## dangling bond on twofold Si-coordinated N with H added near the Si2N2O/Si(001) interface, 4.7 Å deep in a-Si2N2O, measured from interface 2
r²SCAN results
remark: one site in one model; this method missed its lab check
N-H bond length, charge state 0: 1.011 Å
harmonic wavenumber of the N-H stretching vibration for charge state 0: 3557 cm-1
anharmonic N-H stretch vibration wavenumber, q = 0: 3409 cm-1
harmonic ν(N-D) at q = 0: 2599 cm-1
anharmonic N-D stretching frequency, charge state 0: 2519 cm-1

## gaseous 4-MeC6H4NH2⁺, doublet, cation of: 4-methylaniline
ωB97X-D3(BJ) results
d(N-H): 1.011 Å
d(N-C): 1.329 Å
C-C bond length (min.): 1.369 Å
C-C bond length (max.): 1.492 Å
shortest C–H bond: 1.093 Å
length of the longest C–H bond: 1.106 Å

## dangling bond on twofold Si-coordinated N with H added near the Si3N4/Si(001) interface, 0.6 Å deep in a-Si3N4, measured from interface 2
r²SCAN results
remark: one site in one model; this method missed its lab check
N-H bond length, charge state 0: 1.016 Å
harmonic wavenumber of the N-H stretching vibration for charge state 0: 3323 cm-1
anharmonic N-H stretch vibration wavenumber, q = 0: 3080 cm-1
harmonic ν(N-D) at q = 0: 2428 cm-1
anharmonic N-D stretching frequency, charge state 0: 2299 cm-1

## O vacancy with added NH near the interface of amorphous HfO2 on amorphous InGaZn4O7, 0.2 Å deep in a-HfO2, measured from interface 1
r²SCAN results
remark: one site in one model; the passivant doesn't stay bonded at the defect; this method missed its lab check
N-H bond length, charge state +3: 1.027 Å
harmonic wavenumber of the N-H stretching vibration for charge state +3: 3314 cm-1
anharmonic N-H stretch vibration wavenumber, q = +3: 3142 cm-1
harmonic ν(N-D) at q = +3: 2421 cm-1
anharmonic N-D stretching frequency, charge state +3: 2329 cm-1

## N dangling bond (backed by three Ga) with added H near the interface of Si3N4 on the polar faces of Al0.25Ga0.75N, d = 1.0 Å into Al0.25Ga0.75N, interface 2: N-polar Al0.25Ga0.75N(000-1)/Si3N4
r²SCAN results
remark: one site in one model; this method missed its lab check
N-H bond length, charge state 0: 1.025 Å
harmonic wavenumber of the N-H stretching vibration for charge state 0: 3317 cm-1
anharmonic N-H stretch vibration wavenumber, q = 0: 3125 cm-1
harmonic ν(N-D) at q = 0: 2424 cm-1
anharmonic N-D stretching frequency, charge state 0: 2321 cm-1

## an O vacancy with added NH near the interface of amorphous Al2O3 on amorphous In3GaZn2O8, 0.4 Å into the amorphous Al2O3 from interface 1
r²SCAN results
remark: one site in one model; this method missed its lab check
N-H bond length, charge state 0: 1.018 Å
harmonic wavenumber of the N-H stretching vibration for charge state 0: 3422 cm-1
anharmonic N-H stretch vibration wavenumber, q = 0: 3251 cm-1
harmonic ν(N-D) at q = 0: 2500 cm-1
anharmonic N-D stretching frequency, charge state 0: 2409 cm-1

## gaseous Hnacnac⁺, doublet, cation of: N,N'-dimethyl-2,4-pentanediimine (enamine)
ωB97X-D3(BJ) results
d(N-H): 1.041 Å

## gaseous 4-NCC6H4NH2⁺, doublet, cation of: 4-aminobenzonitrile
ωB97X-D3(BJ) results
d(N-H): 1.013 Å
shortest C–N bond: 1.154 Å
length of the longest C–N bond: 1.324 Å
C-C bond length (min.): 1.369 Å
C-C bond length (max.): 1.441 Å
d(C-H): 1.093 Å